An O atom (bonded to 2 In, 1 Ga and 1 Zn at 1.92 to 2.18 Å) in amorphous InGaZnO4 of low density (5.24 g/cm³) (defect-free, quenched sample 7) was studied in HSE06 on r²SCAN geometries (remark: such values missed their lab check; a learned potential made the glass), where its oxygen-17 quadrupolar coupling C_Q equals 2.86 MHz.